formula, system, method, remark, result
an O vacancy with added 2 H near the interface of orthorhombic Hf0.5Zr0.5O2(100) on amorphous Al2O3, 0.0 Å into the amorphous Al2O3 from interface 1, r2SCAN meta-GGA, one site in one model; one charge is only metastable; the glass itself may hold the carrier; the same calculation in HSE06 missed its lab check, trap level Et(0/-1) referenced to EV of orthorhombic Hf0.5Zr0.5O2 4.49 eV; trap level Et(0/-2) referenced to EV of orthorhombic Hf0.5Zr0.5O2 4.46 eV
Si on Hf's site near the interface of orthorhombic Hf0.5Zr0.5O2(100) on amorphous SiO2, "6.3 Å into the orthorhombic Hf0.5Zr0.5O2 from interface 1, at a site bonded to 7 O", HISS, one site in one model; the same calculation in HSE06 missed its lab check, trap level Et(0/-2) referenced to EV of orthorhombic Hf0.5Zr0.5O2 5.80 eV